Calculations on Ca3Al2As4 (space group C2/c) with r²SCAN yield a r2SCAN phonon thermal conductivity in the a direction at 300 K from Boltzmann transport theory of 2.11 W m⁻¹ K⁻¹, a b-axis κl at T = 300 K obtained by solving the BTE with the r²SCAN functional of 2.31 W m⁻¹ K⁻¹, a lattice thermal conductivity along [001] at 300 K obtained by solving the BTE with r2SCAN force constants of 1.77 W m⁻¹ K⁻¹, a Λ at κ_cum/κL = 0.5 (r2SCAN phonon BTE, 300 K) of 20.9 nm, an average LTC at 300 K excluding isotope scattering, from r2SCAN Boltzmann transport calculations of 2.07 W m⁻¹ K⁻¹ and a four-phonon scattering rate of heat-carrying phonons normalized to their total rate at 300 K (Boltzmann equation, r2SCAN functional) of 19.9 %.
With r²SCAN, we obtain for Mg4VO5 (space group I4/m) (remark: without scattering by spins) a r2SCAN phonon thermal conductivity in the a direction at 300 K from Boltzmann transport theory of 32.92 W m⁻¹ K⁻¹, a b-axis κl at T = 300 K obtained by solving the BTE with the r²SCAN functional of 32.92 W m⁻¹ K⁻¹, a lattice thermal conductivity along [001] at 300 K obtained by solving the BTE with r2SCAN force constants of 34.42 W m⁻¹ K⁻¹, an average LTC at 300 K excluding isotope scattering, from r2SCAN Boltzmann transport calculations of 35.21 W m⁻¹ K⁻¹ and a largest eigenvalue of κ_lat (r2SCAN, phonon BTE, T = 300 K) of 34.42 W m⁻¹ K⁻¹.
Calculations on MgB4 (space group Pnma) with r²SCAN yield a r2SCAN phonon thermal conductivity in the a direction at 300 K from Boltzmann transport theory of 11.78 W m⁻¹ K⁻¹, a b-axis κl at T = 300 K obtained by solving the BTE with the r²SCAN functional of 17.07 W m⁻¹ K⁻¹, a lattice thermal conductivity along [001] at 300 K obtained by solving the BTE with r2SCAN force constants of 12.71 W m⁻¹ K⁻¹, a Λ at κ_cum/κL = 0.5 (r2SCAN phonon BTE, 300 K) of 25.5 nm, an average LTC at 300 K excluding isotope scattering, from r2SCAN Boltzmann transport calculations of 15.01 W m⁻¹ K⁻¹ and a four-phonon scattering rate of heat-carrying phonons normalized to their total rate at 300 K (Boltzmann equation, r2SCAN functional) of 10.3 %.
Calculations on Tl2Hg5Te8 (space group I-4m2) with r²SCAN+rVV10 (remark: without scattering by electrons) yield a r2SCAN phonon thermal conductivity in the a direction at 300 K from Boltzmann transport theory of 0.46 W m⁻¹ K⁻¹, a b-axis κl at T = 300 K obtained by solving the BTE with the r²SCAN functional of 0.46 W m⁻¹ K⁻¹, a lattice thermal conductivity along [001] at 300 K obtained by solving the BTE with r2SCAN force constants of 0.49 W m⁻¹ K⁻¹, an average LTC at 300 K excluding isotope scattering, from r2SCAN Boltzmann transport calculations of 0.47 W m⁻¹ K⁻¹ and a largest eigenvalue of κ_lat (r2SCAN, phonon BTE, T = 300 K) of 0.49 W m⁻¹ K⁻¹.
With r²SCAN+rVV10, we obtain for Al2TeSe4 (space group I4/m) a r2SCAN phonon thermal conductivity in the a direction at 300 K from Boltzmann transport theory of 4.13 W m⁻¹ K⁻¹, a b-axis κl at T = 300 K obtained by solving the BTE with the r²SCAN functional of 4.13 W m⁻¹ K⁻¹, a lattice thermal conductivity along [001] at 300 K obtained by solving the BTE with r2SCAN force constants of 6.45 W m⁻¹ K⁻¹, a Λ at κ_cum/κL = 0.5 (r2SCAN phonon BTE, 300 K) of 52.1 nm, an average LTC at 300 K excluding isotope scattering, from r2SCAN Boltzmann transport calculations of 5.03 W m⁻¹ K⁻¹ and a four-phonon scattering rate of heat-carrying phonons normalized to their total rate at 300 K (Boltzmann equation, r2SCAN functional) of 7.0 %.
Calculations on GeSi2Te6 (space group C2/c) with r²SCAN+rVV10 yield a r2SCAN phonon thermal conductivity in the a direction at 300 K from Boltzmann transport theory of 1.10 W m⁻¹ K⁻¹, a b-axis κl at T = 300 K obtained by solving the BTE with the r²SCAN functional of 0.79 W m⁻¹ K⁻¹, a lattice thermal conductivity along [001] at 300 K obtained by solving the BTE with r2SCAN force constants of 0.86 W m⁻¹ K⁻¹, a Λ at κ_cum/κL = 0.5 (r2SCAN phonon BTE, 300 K) of 21.2 nm, an average LTC at 300 K excluding isotope scattering, from r2SCAN Boltzmann transport calculations of 0.93 W m⁻¹ K⁻¹ and a four-phonon scattering rate of heat-carrying phonons normalized to their total rate at 300 K (Boltzmann equation, r2SCAN functional) of 10.9 %.
Calculations on β-GaO(OH) (space group Pmn21) with r²SCAN yield a r2SCAN phonon thermal conductivity in the a direction at 300 K from Boltzmann transport theory of 17.11 W m⁻¹ K⁻¹, a b-axis κl at T = 300 K obtained by solving the BTE with the r²SCAN functional of 9.86 W m⁻¹ K⁻¹, a lattice thermal conductivity along [001] at 300 K obtained by solving the BTE with r2SCAN force constants of 10.46 W m⁻¹ K⁻¹, a Λ at κ_cum/κL = 0.5 (r2SCAN phonon BTE, 300 K) of 32.6 nm, an average LTC at 300 K excluding isotope scattering, from r2SCAN Boltzmann transport calculations of 12.59 W m⁻¹ K⁻¹ and a four-phonon scattering rate of heat-carrying phonons normalized to their total rate at 300 K (Boltzmann equation, r2SCAN functional) of 4.5 %.
With r²SCAN, we obtain for CuAlTeSe (space group Cc) a r2SCAN phonon thermal conductivity in the a direction at 300 K from Boltzmann transport theory of 6.57 W m⁻¹ K⁻¹, a b-axis κl at T = 300 K obtained by solving the BTE with the r²SCAN functional of 6.19 W m⁻¹ K⁻¹, a lattice thermal conductivity along [001] at 300 K obtained by solving the BTE with r2SCAN force constants of 7.10 W m⁻¹ K⁻¹, a Λ at κ_cum/κL = 0.5 (r2SCAN phonon BTE, 300 K) of 157.7 nm, an average LTC at 300 K excluding isotope scattering, from r2SCAN Boltzmann transport calculations of 6.74 W m⁻¹ K⁻¹ and a four-phonon scattering rate of heat-carrying phonons normalized to their total rate at 300 K (Boltzmann equation, r2SCAN functional) of 12.4 %.
Calculations on CuAlGeS4 (space group I-4) with r²SCAN yield a r2SCAN phonon thermal conductivity in the a direction at 300 K from Boltzmann transport theory of 8.49 W m⁻¹ K⁻¹, a b-axis κl at T = 300 K obtained by solving the BTE with the r²SCAN functional of 8.49 W m⁻¹ K⁻¹, a lattice thermal conductivity along [001] at 300 K obtained by solving the BTE with r2SCAN force constants of 11.18 W m⁻¹ K⁻¹, a Λ at κ_cum/κL = 0.5 (r2SCAN phonon BTE, 300 K) of 141.1 nm, an average LTC at 300 K excluding isotope scattering, from r2SCAN Boltzmann transport calculations of 9.49 W m⁻¹ K⁻¹ and a four-phonon scattering rate of heat-carrying phonons normalized to their total rate at 300 K (Boltzmann equation, r2SCAN functional) of 11.2 %.
Calculations on SnIrSe (space group P21/c) with r²SCAN yield a r2SCAN phonon thermal conductivity in the a direction at 300 K from Boltzmann transport theory of 14.06 W m⁻¹ K⁻¹, a b-axis κl at T = 300 K obtained by solving the BTE with the r²SCAN functional of 14.09 W m⁻¹ K⁻¹, a lattice thermal conductivity along [001] at 300 K obtained by solving the BTE with r2SCAN force constants of 13.91 W m⁻¹ K⁻¹, a Λ at κ_cum/κL = 0.5 (r2SCAN phonon BTE, 300 K) of 106.8 nm, an average LTC at 300 K excluding isotope scattering, from r2SCAN Boltzmann transport calculations of 14.40 W m⁻¹ K⁻¹ and a four-phonon scattering rate of heat-carrying phonons normalized to their total rate at 300 K (Boltzmann equation, r2SCAN functional) of 2.2 %.
With r²SCAN, we obtain for Rh2UO6 (space group P42/mnm) a r2SCAN phonon thermal conductivity in the a direction at 300 K from Boltzmann transport theory of 21.04 W m⁻¹ K⁻¹, a b-axis κl at T = 300 K obtained by solving the BTE with the r²SCAN functional of 21.04 W m⁻¹ K⁻¹, a lattice thermal conductivity along [001] at 300 K obtained by solving the BTE with r2SCAN force constants of 23.51 W m⁻¹ K⁻¹, a Λ at κ_cum/κL = 0.5 (r2SCAN phonon BTE, 300 K) of 78.2 nm, an average LTC at 300 K excluding isotope scattering, from r2SCAN Boltzmann transport calculations of 21.93 W m⁻¹ K⁻¹ and a four-phonon scattering rate of heat-carrying phonons normalized to their total rate at 300 K (Boltzmann equation, r2SCAN functional) of 2.7 %.
Calculations on Cd4ZnS5 (space group R3m) with r²SCAN yield a r2SCAN phonon thermal conductivity in the a direction at 300 K from Boltzmann transport theory of 7.93 W m⁻¹ K⁻¹, a b-axis κl at T = 300 K obtained by solving the BTE with the r²SCAN functional of 7.93 W m⁻¹ K⁻¹, a lattice thermal conductivity along [001] at 300 K obtained by solving the BTE with r2SCAN force constants of 6.90 W m⁻¹ K⁻¹, a Λ at κ_cum/κL = 0.5 (r2SCAN phonon BTE, 300 K) of 112.5 nm, an average LTC at 300 K excluding isotope scattering, from r2SCAN Boltzmann transport calculations of 7.84 W m⁻¹ K⁻¹ and a four-phonon scattering rate of heat-carrying phonons normalized to their total rate at 300 K (Boltzmann equation, r2SCAN functional) of 27.0 %.